1. Al₃C₂N in P6₃/mmc, no. 194: DFT-r2SCAN magnetic moment 0.00 μ_B/atom
2. Ni₂Pd₂PtAg in P4/mmm, no. 123: DFT-r2SCAN (remark: the magnetic order is undecided) magnetic moment 0.46 μ_B/atom
3. Zn3AlAs3 in C2/m: r2SCAN+rVV10 magnetic moment 0.00 μ_B/atom
4. Cu₂ZnGe₂ in Cmmm, no. 65: DFT-r2SCAN magnetic moment 0.00 μ_B/atom
5. CuNiHfO4 in Pc: r2SCAN+U magnetic moment 0.03 μ_B/atom
6. CrTa₃N₆ in P-1, no. 2: DFT-r2SCAN magnetic moment 0.00 μ_B/atom
7. gamma-Fe₂WO₆: r2SCAN+U magnetic moment 0.00 μ_B/atom
8. Pb₂Ta₂O₇ in Cmc2₁, no. 36: DFT-r2SCAN magnetic moment 0.00 μ_B/atom
9. SrZnGa₂S₅ in R-3c, no. 167: DFT-r2SCAN magnetic moment 0.00 μ_B/atom
10. Sr₃O₂(SO₄) in P-1, no. 2: DFT-r2SCAN magnetic moment 0.00 μ_B/atom
11. Ag₃VO₄ in P-43n, no. 218: DFT-r2SCAN magnetic moment 0.00 μ_B/atom
12. MnVSe3F in Cm: r2SCAN+rVV10 magnetic moment 0.83 μ_B/atom
13. Ca3Zn2O5 in Pbam: DFT-r2SCAN magnetic moment 0.00 μ_B/atom
14. CaBeMn₃O₈ in R-3m, no. 166: DFT-HSE06 magnetic moment 0.00 μ_B/atom
15. K5SiN3 in P-1: DFT-r2SCAN (remark: the magnetic order is undecided) magnetic moment 0.00 μ_B/atom
16. TaGe9 in P-31m: DFT-r2SCAN magnetic moment 0.00 μ_B/atom
17. LiReO₄ in C2/m, no. 12: DFT-r2SCAN magnetic moment 0.00 μ_B/atom
18. LaBiZnO₄ in P-1, no. 2: r2SCAN+rVV10 magnetic moment 0.00 μ_B/atom
19. Si(CN2)2 in Pn-3m: r2SCAN+rVV10 magnetic moment 0.00 μ_B/atom
20. LaCoC in P4₂/mmc, no. 131: DFT-PBEsol magnetic moment 0.00 μ_B/atom
21. cubic CoSe2 in Pa-3: DFT-r2SCAN magnetic moment 0.33 μ_B/atom
22. SrZr₂VN₅ in P6₃/mmc, no. 194: DFT-r2SCAN magnetic moment 0.00 μ_B/atom
23. NiMoO3 in P-1: r2SCAN+U (remark: the magnetic order is undecided) magnetic moment 0.00 μ_B/atom
24. KSrGeNbO6 in F-43m: DFT-r2SCAN magnetic moment 0.00 μ_B/atom